Compound & Space group & Case & Theory & Remark & Result \\
\hline
Si & Fd$\bar{3}$m & in compression along [111], other stresses relaxed & HSE06 on r2SCAN geometries & on a coarse k-mesh that may miss the band edges & band-gap energy at the highest point of the r2SCAN stress–strain curve 0.00 eV \\
AlN & P6$_3$mc & wurtzite structure, under a constant hydrostatic pressure of 4 GPa, in tension along [0001], other stresses relaxed, stress and strain counted from the hydrostatic state & DFT-r2SCAN & on a k-mesh that may miss the band edges & computed band gap at 0% tensile strain 5.10 eV; computed band gap at 1% tensile strain 5.10 eV; computed band gap at 2.5% tensile strain 5.06 eV; computed band gap at 5% tensile strain 4.74 eV; computed band gap at 7.5% tensile strain 4.38 eV; computed band gap at 10% tensile strain 3.99 eV \\
Σ99 (557)[1-10] symmetric tilt grain boundary in diamond-cubic Ge & - & - & DFT-HSE06 & from thin grains and few k-points, so it can be tenths of an eV off; a lower structure may exist; may depend on the cell's size & computed energy gap E$_g$ 0.85 eV; highest occupied level relative to the bulk valence band maximum -0.19 eV; E$_{LUL}$ − E$_{CBM}$,bulk -0.06 eV \\